Computed values

rock salt tantalum carbide, -1.2% biaxial strain parallel to (111); GW (G0W0 from PBEsol); calculated energy band gap 0.00 eV
Mn4Hg2SeTe5 (space group Cm); DFT-HSE06; calculated energy band gap 0.96 eV